First-principles data

MACE-MPA-0 (machine-learned potential) gives As4BIn4Sb (space group R3m) a C44 of 17.78 GPa, a VRH Poisson's ratio of 0.346, an empirically estimated Vickers hardness of 2.887 GPa, a longitudinal wave velocity of the polycrystalline aggregate of 3.906 km s⁻¹, a polycrystalline transverse sound velocity of 1.896 km s⁻¹ and a Debye temperature (elastic) of 209.3 K. LAK predicts that TiPtSi (space group P-62m) has a ΔHf of -0.98 eV per atom.